According to rev-vdW-DF2, the band of the Si-N stretch of NH2 bonded to Si (mixed with the motion of the slab's own bonds; one mode per cell) at the reacting site before the step N-H* + SiCl4 → N-SiCl3* + HCl on β-Si3N4(0001) covered with NH2 (6.0 nm⁻²) and NH (6.0 nm⁻²) (1.5 nm² cell) (remark: not checked against measurements) has an infrared intensity I⊥ (per cell, field perpendicular to the surface plane) of 17 km/mol. At the optB88-vdW//rev-vdW-DF2 level, AlCl4* dissociation to AlCl3* + Cl* on the (110) face of Al-terminated D0₂₃ (ZrAl3-type) ZrAl3 (remark: this method puts whole depositions too far uphill) shows a reaction energy at infinite separation of the adsorbed species of -0.43 eV. At the ωB97X-D3(BJ) level, the gas-phase protolysis Si(OCH3)4 + N2H4 → Si(NHNH2)(OCH3)3 + CH3OH shows a r(Si–N) for the bond formed in the first product of 1.70 Å, a MBO of the newly formed Si–N bond in product 1 of 1.29, a partial atomic charge (Hirshfeld) on Si in product 1 of 0.52 e, a r_H–O (new bond in product 2) of 0.96 Å and a MBO(H–O) for the new bond in the second product of 0.98. According to HSE06 on r2SCAN geometries, an In atom (bonded to 6 O; 2.50 Å from the defect) at interstitial H (charge -1; as a hydroxyl; nearest metals Zn at 2.3 Å, In at 2.5 Å, Zn at 2.6 Å, In at 2.8 Å and In at 2.8 Å) in amorphous In-Ga-Zn-O (In:Ga:Zn = 2:1:3) (remark: such values missed their lab check, which had only other elements; a learned potential made the glass; it may ionize in a larger cell; metals trap two of the electrons, and in HSE06 such forms are almost never as stable as charge +1; the sign means little, as η is near 1) has a C_Q (e²qQ/h) of ¹¹⁵In of 73 MHz. At the HSE06 on r2SCAN+rVV10 geometries level, a freestanding (112)-oriented tetragonal ZrO2 (P42/nmc) thin film with a thickness of 8 cation layers (indexed on a 3.6 × 3.6 × 5.2 Å cell, in-plane lattice relaxed, with areas as cut, bare) (remark: not checked against measurements; the film left that phase as it relaxed, and what it became depends on the search) shows a surface excess energy per unit area relative to the parent crystal, averaged over both sides of 0.901 J m-2 and a relative energy ΔE referenced to monoclinic P21/c bulk of 355.3 meV per cation. At the PBE0-D3(BJ)//ωB97X-D3(BJ) level, the gas-phase dissociation VCl3(NHtBu) → VCl2(NHtBu) + Cl (remark: not checked against measurements) shows a BDE at 0 K of 3.33 eV. According to HSE06 on r2SCAN geometries, a Zn atom (bonded to 3 O; to 4 O without the defect; 2.06 Å from the defect) at an O vacancy (charge 0; the missing O was bonded to 1 In, 2 Ga and 1 Zn; nearest metals In at 1.6 Å, Ga at 2.0 Å, Zn at 2.1 Å, Ga at 2.2 Å and Zn at 3.6 Å) in amorphous In-Ga-Zn-O (In:Ga:Zn = 1:3:2) (remark: such values missed their lab check; a learned potential made the glass) has a ⁶⁷Zn quadrupole coupling C_Q (eQV_zz/h) of 28.9 MHz. According to RPBE//r2SCAN+rVV10, the etch step *Mg + *OH + HCl(g) + H2O(g) → *Mg-Cl + H2O(g) + H2O(g) (HCl turning OH into H2O, with H2O as the proton's relay) on hydroxylated MgO(111) with 13.1 bridging OH per nm² (0.91 nm² cell) (remark: not checked against measurements) has a reaction energy from separated reactants to separated products of -0.25 eV, an energy change on forming the adsorbed products from the separated reactants of -0.53 eV and a total desorption energy of the two gaseous products of 0.28 eV. According to RPBE, GB diffusion of Cl in fcc Cu, Σ9 (221)[1-10] symmetric tilt boundary (remark: the same calculation in r2SCAN missed its lab check; may depend on the cell's width) has an activation energy in the easiest direction minus the bulk value of -0.67 eV and an effective boundary activation energy with segregation, Qgb + E_seg, minus the bulk activation energy (lowest-Q direction) of -1.36 eV. According to r2SCAN, Hf0.5Zr0.5O2:Sr (Pca2₁, 3.12% cation-site substitution, 1.56% of O sites vacant for charge balance) ((111) film at -3% biaxial strain, one quasi-random Zr16Hf15SrO63 cell, lowest unconstrained path found for polarization reversal in 32 formula units) (remark: not checked against measurements) has an energy barrier for polarization reversal of 23.3 meV per formula unit. According to binary-encounter-Bethe (BEB) theory on Hartree-Fock orbitals with an ωB97M-V threshold, gaseous FeCpEt(CO)2 (name: dicarbonyl(cyclopentadienyl)(ethyl)iron) (remark: not checked against measurements) has a total cross section for ionization by electron impact at 8 eV of 0.0534 Å², a total cross section for ionization by electron impact at 10 eV of 0.522 Å², a total cross section for ionization by electron impact at 12 eV of 1.53 Å², a total cross section for ionization by electron impact at 15 eV of 3.20 Å², a total cross section for ionization by electron impact at 20 eV of 7.23 Å² and a total cross section for ionization by electron impact at 30 eV of 14.5 Å². At the LDA level, perovskite SrTiO3:In,Nb (1 In_Ti + 1 Nb_Ti per 8 f.u.) (lowest arrangement found, stress-free, space group P1, pseudocubic axes a ≤ b ≤ c) (remark: the same calculation in r2SCAN+rVV10 missed its lab check; the cell is polar, so this may be a frozen ferroelectric's response; omits the quantum motion that keeps real SrTiO3 non-polar) shows a soft-mode frequency (E ∥ a) of 126 cm⁻¹, a wavenumber of the soft transverse optical phonon polarised along b of 28 cm⁻¹, a soft-mode wavenumber along c of 28 cm⁻¹, a fractional soft-mode contribution to ε_ion along a of 0.18, a soft-mode fraction of the ionic dielectric constant along b of 0.70 and a fractional soft-mode contribution to ε_ion along c of 0.75. At the B3LYP-D4/C-PCM with no outer waters level, [Co(NO3)2(H2O)4]⁺ dissolved in water (octahedral, singlet, ligand bound by 2 O; ligand, in any protonation state: nitrate) shows a harmonic frequency of the highest-energy normal mode of 3762 cm⁻¹. At the PBE0-D3(BJ)/SMD//B3LYP-D4 with 12 explicit outer waters level, the ligand exchange reaction [Ir(H2O)6]³⁺ + C6H4N3⁻ → [Ir(C6H5N3)(OH)(H2O)4]²⁺ + H2O in water (ligand, in any protonation state: benzotriazole) (remark: the same calculation in ωB97M-V/SMD missed its lab check; the method's mean absolute error on like measurements is 3.3 log units) shows a log10 K_assoc at T = 25 °C of 15.4. According to rev-vdW-DF2, H atom adsorbed on the Al-terminated NiAl(100) surface has a minimum adsorbate–surface H–Al distance of 1.60 Å. At the PBEsol level, the band of the antisymmetric C-H stretch of CH2 bonded to C and Ir (one mode per cell) at the reacting site after the step Ru(EtCp)2 → C14H17Ru* + H* (Ru(EtCp)2 dissociates at a C-H bond of an ethyl's CH3) on Ir(111) with 0.25 ML of O in fcc hollows, (2×2) (1.0 nm² cell) (remark: not checked against measurements; the product may have lower forms) shows an infrared intensity I⊥ (per cell, field perpendicular to the surface plane) of 0.9 km/mol. At the PBEsol ΔSCF on r2SCAN geometries level, Nb on W's site next to a vacancy of Se in 2H-WSe2 in P63/mmc (2H polytype, at the measured lattice, charge -1, atom: Se with 2 W at 2.50 Å and 1 Nb at 2.54 Å, 2.5 Å from the defect) (remark: such values missed their lab check, which had only other elements) shows a Se 3d XPS chemical shift relative to the defect-free host of -0.69 eV. According to HSE06, the Cu_Zn–S_O center in zinc oxide (charge +1, spin 1, about Cs symmetry, nucleus: O with 1 Cu at 1.88 Å and 3 Zn at 1.98 to 2.02 Å, 1.88 Å from the atom with the most spin, mean of 2 alike) has a smallest-magnitude principal value of the ¹⁷O hyperfine tensor of -1.10 MHz, an intermediate-magnitude principal value of the ¹⁷O hyperfine tensor of -9.24 MHz, an oxygen-17 hyperfine interaction tensor eigenvalue farthest from zero of -32.9 MHz and a core-polarisation term of the isotropic ¹⁷O HFCC of 11.2 MHz. At the r2SCAN+rVV10 level, the band of the N-H stretch of weakly hydrogen-bonded NH2 bonded to Hf and Si (the lower in wavenumber of 2 such; one mode per cell) at the reacting site after the step N-H* + Hf(NEtMe)4 → N-Hf(NEtMe)3* + HNEtMe on α-cristobalite SiO2(101) surface with 4.9 NH2/nm² (1.6 nm² cell) (remark: not checked against measurements; one of several forms of this termination; the product may have lower forms) shows an infrared intensity I⊥ (per cell, field perpendicular to the surface plane) of 2.9 km/mol. According to r2SCAN molecular dynamics, one impact of a neutral 25 eV H atom on unterminated amorphous InGaZnO4 (incident along the normal, aimed at a point 0.1 Å from the highest In atom, on a line that passes 1.69 Å from O at the top and 0.10 Å from In 1.2 Å below the top, slab at 0 K) (remark: the pseudopotentials make the closest collision's repulsion too high; one trajectory, not a mean; a learned potential made the glass) has a kinetic energy of the remaining atoms at the end of the simulation (70 fs) of 0.35 eV, a potential energy change at the end of the simulation (70 fs) of 0.52 eV and a heat carried away to the surrounding material via damping during the entire 70 fs simulation of 0.00 eV. At the r2SCAN+rVV10//rev-vdW-DF2 level, the reaction SiFN(CH3)2* → SiN(CH3)2* + F* on Si-terminated ZrSi2(021) (axes c < a < b) (remark: not checked against measurements) shows a reaction energy at infinite separation of the adsorbed species of -0.33 eV. According to PBEsol + Landauer transport, the Σ5 (310)[001] symmetric tilt grain boundary in fluorite CoSi2 with Ti at the Si site (1.12 solute atoms per nm²) (remark: the same calculation in r2SCAN missed its lab check on pure metals' clean boundaries; a lower structure may exist; may not be converged) has an excess specific resistance relative to the clean boundary of 0.2 fΩ m², an areal resistance of 2.43 fΩ m², a mean electron reflection probability of 66.2 % and an area-normalised Landauer conductance, G/A of 0.2729 ×10¹⁵ S/m². According to ωB97M-V//ωB97X-D3(BJ), the gas-phase formation of SiI2(OH)2 and H2 from SiHI2OH and H2O by protonolysis has an Eckart tunnelling factor κ at 100 °C for the highest TS of 4.7, an Eckart tunnelling factor κ at 200 °C for the highest TS of 2.3, an Eckart tunnelling factor κ at 300 °C for the highest TS of 1.7 and an Eckart tunnelling factor κ at 400 °C for the highest TS of 1.5. According to HSE06 on r2SCAN geometries, an added Sn atom in a-Zr2Al2O7 (charge 0, mean over cells' lowest sites) (remark: not checked against measurements; a learned potential made the glass; charge or spin leaves the guest in some cells) has a solution energy (atomic Sn reference) of 0.17 eV.